Simulation summary

HSE06 predicts that Ti2W3 (R-3m) (under biaxial strain of +2% in the (0001) plane) has a wavenumber of the lowest-lying optical phonon at the Brillouin zone centre (negative if imaginary) of 144.2 cm-1.
PBEsol predicts that Hf2Ta3VC6 (P-3m1) has a wavenumber of the lowest-lying optical phonon at the Brillouin zone centre (negative if imaginary) of 78.71 cm-1.
PBEsol gives Cu2InAlSe4 (I-4) (+1.5% (001) biaxial strain, out-of-plane dimension fixed) a wavenumber of the lowest-lying optical phonon at the Brillouin zone centre (negative if imaginary) of 60.32 cm-1.
PBEsol predicts that MgYPdAu (F-43m) has a wavenumber of the lowest-lying optical phonon at the Brillouin zone centre (negative if imaginary) of 66.31 cm-1, an EPC constant λ of 0.684 and an electronic MFP λe (T = 300 K) of 4.818 nm.
MACE-MPA-0 (machine-learned potential) gives V3Al (P4/mmm) (-2.4% (100) biaxial strain, out-of-plane dimension fixed) a wavenumber of the lowest-lying optical phonon at the Brillouin zone centre (negative if imaginary) of 155.8 cm-1.
r2SCAN gives Ga5P4Sb (R3m) a wavenumber of the lowest-lying optical phonon at the Brillouin zone centre (negative if imaginary) of 44.23 cm-1.
PBEsol gives Mg2LiInS4 (I-42m) a wavenumber of the lowest-lying optical phonon at the Brillouin zone centre (negative if imaginary) of 99.77 cm-1, an average high-frequency dielectric constant of 4.597, a polarization-averaged long-wavelength refractive index of 2.144 and a signed birefringence (nε − nω) of 0.031.
PBEsol gives Cs2SeI4 (I4/mmm) (+2.4% (001) biaxial strain, out-of-plane dimension fixed) a wavenumber of the lowest-lying optical phonon at the Brillouin zone centre (negative if imaginary) of 17.04 cm-1, an average high-frequency dielectric constant of 3.770 and a polarization-averaged long-wavelength refractive index of 1.942.
HISS gives CeSnO4 (P4/mmm) (-4.5% (001) biaxial strain, out-of-plane dimension fixed) a wavenumber of the lowest-lying optical phonon at the Brillouin zone centre (negative if imaginary) of -292.1 cm-1.
PBEsol gives ZrNbMo4 (P-3m1) a wavenumber of the lowest-lying optical phonon at the Brillouin zone centre (negative if imaginary) of 165.9 cm-1.
PBEsol predicts that YCd2SbO6 (R3) has a wavenumber of the lowest-lying optical phonon at the Brillouin zone centre (negative if imaginary) of 86.57 cm-1, an average high-frequency dielectric constant of 4.667 and a polarization-averaged long-wavelength refractive index of 2.160.
CHGNet 0.3.0+D3(BJ) (machine-learned potential) gives MgBe2SeS2 (Cc) (-1.2% uniaxial strain along [001]) a wavenumber of the lowest-lying optical phonon at the Brillouin zone centre (negative if imaginary) of 67.83 cm-1.
MACE-MPA-0 (machine-learned potential) predicts that Ti4WRu (P4/mmm) has a wavenumber of the lowest-lying optical phonon at the Brillouin zone centre (negative if imaginary) of 78.45 cm-1.
PBEsol predicts that TiS2 (P21/c) has a wavenumber of the lowest-lying optical phonon at the Brillouin zone centre (negative if imaginary) of 84.26 cm-1.
HSE06 gives Pd5ZnSe (P4/mmm) a wavenumber of the lowest-lying optical phonon at the Brillouin zone centre (negative if imaginary) of 80.43 cm-1.
PBEsol predicts that SrCaRh2Zn (Imm2) has a wavenumber of the lowest-lying optical phonon at the Brillouin zone centre (negative if imaginary) of 73.98 cm-1.
r2SCAN predicts that Sc5SbP4 (Immm) (on the lattice of Y5SbP4) has a wavenumber of the lowest-lying optical phonon at the Brillouin zone centre (negative if imaginary) of 39.35 cm-1.
rigid-ion Morse (force field) gives BaSr2ZrSn2O9 (P3m1) a wavenumber of the lowest-lying optical phonon at the Brillouin zone centre (negative if imaginary) of 87.49 cm-1.
HSE06+D3(BJ) predicts that VNO2F6 (Cmmm) has a wavenumber of the lowest-lying optical phonon at the Brillouin zone centre (negative if imaginary) of 26.93 cm-1.
PET-OMAD-S (machine-learned potential) predicts that In2Al2NP3 (Amm2) (in the In2Al2NAs3 lattice) has a wavenumber of the lowest-lying optical phonon at the Brillouin zone centre (negative if imaginary) of 53.86 cm-1.
PBEsol+D3 gives AgSnSb (F-43m) a wavenumber of the lowest-lying optical phonon at the Brillouin zone centre (negative if imaginary) of 84.08 cm-1.
r2SCAN predicts that InGa3AlSb5 (R3m) has a wavenumber of the lowest-lying optical phonon at the Brillouin zone centre (negative if imaginary) of 30.80 cm-1, a Tr(κL)/3 at room temperature of 15.79 W m-1 K-1, a κL perpendicular to c at room temperature of 18.27 W m-1 K-1 and a direction-averaged lattice contribution to the thermal conductivity at room temperature with every element isotopically pure of 16.02 W m-1 K-1.
r2SCAN predicts that Ga3AlB3N7 (R3m) (under 8 GPa pressure) has a wavenumber of the lowest-lying optical phonon at the Brillouin zone centre (negative if imaginary) of 82.60 cm-1, a Tr(κL)/3 at room temperature of 12.14 W m-1 K-1, a κL perpendicular to c at room temperature of 8.984 W m-1 K-1, a c-axis phonon thermal conductivity κph at room temperature of 18.45 W m-1 K-1 and a direction-averaged lattice contribution to the thermal conductivity at room temperature with every element isotopically pure of 12.30 W m-1 K-1.
HSE06 gives Rb4HCl2Br (P2/m) (uniaxially strained by +0.5% along [100]) a wavenumber of the lowest-lying optical phonon at the Brillouin zone centre (negative if imaginary) of 35.95 cm-1.